Calculated properties

rev-vdW-DF2 predicts that the band of the Si-H stretch of SiH bonded to four Si (one mode per cell) at the reacting site after the step Si2H6(g) → Si2H5* + H* (at an adatom and the nearest rest atom (bare Si and bare Si)) on clean Si(111)-2×2 with adatoms (supercell cross-section 1.5 nm²) (remark: the product may have lower forms) has an ω_harm of 2041 cm-1.

r2SCAN+rVV10 gives the band of the O-H stretch of weakly hydrogen-bonded OH bonded to Si (one mode per cell) at the reacting site after the step O-H* + SiCl4 → O-SiCl3* + HCl on amorphous SiO2 surface model (OH coverage = 4.1 nm⁻²) (supercell cross-section 1.5 nm²) (remark: such values missed their lab check in r2SCAN+rVV10; one small patch, and a learned potential made the glass; the product may have lower forms) an ω_harm of 3711 cm-1 and a harmonic wavenumber ν̃ of the deuterated analogue (D instead of H) of 2703 cm-1.